{"formula": "hydroxylated hexagonal La2O3(0001), with 10.0 OH per nm²", "case": "reaction OH* + aniline → NHPh* + H2O, 1.20 nm² cell, gas at 10 Pa", "xc": "transition-state theory on ωB97M-V//r2SCAN+rVV10", "remark": "r2SCAN+rVV10 missed its lab check on sticking probabilities; the slab has a lower form; the surface has many forms, and lower ones may exist", "log10(k_rev/s⁻¹) at 250 °C": 13.0, "base-10 logarithm of the reactive sticking coefficient, 250 °C": -7.2}
{"formula": "amorphous Si3N4 with 4.3 NH2 and 4.3 NH per nm²", "case": "reaction N-H* + MoCl5 → N-MoCl4* + HCl, 1.16 nm² cell, gas at 10 Pa", "xc": "transition-state theory on HSE06-D3(BJ)//r2SCAN+rVV10", "remark": "r2SCAN+rVV10 missed its lab check on sticking probabilities; its edge-sharing tetrahedra may be unusually reactive; one patch of a glass that a learned potential made; the adsorbed by-product has given its proton to another atom; the slab has a lower form", "log10(k_rev/s⁻¹) at 250 °C": 11.0}
{"formula": "bare W(110)", "case": "reaction Ru(EtCp)2 → C14H17Ru* + H* (by C-H scission; Ru(EtCp)2 = bis(ethylcyclopentadienyl)ruthenium) at a full inhibitor layer of butanethiol (bound by BuSH → C4H9* + S* + ½ H2; 2.7 per nm²), less one molecule per cell,, 1.48 nm² cell, gas at 10 Pa", "xc": "transition-state theory on r2SCAN+rVV10", "remark": "not checked against measurements; a spectator ligand has slipped on or left its metal; no path to this product was searched; with estimated vibrations", "log10(k_rev/s⁻¹) at 250 °C": 0.2}
{"formula": "(0001)-oriented AlN (uppermost Al sites ¾ NH₂, ¼ NH₃) with N-bound MoF₅ left by HF elimination between MoF₆ and a surface N-H group", "case": "reaction MoF5* + H2 → MoHF4* + HF, 1.00 nm² cell, gas at 10 Pa", "xc": "transition-state theory on optB88-vdW//r2SCAN+rVV10", "remark": "not checked against measurements; a lower path may exist; the adsorbed by-product has given its proton to another atom; the polar slab has an unscreened field; the precursor's own reaction is doubtful; the reference surface relaxed to a lower form", "log10(k_rev/s⁻¹) at 250 °C": 9.9}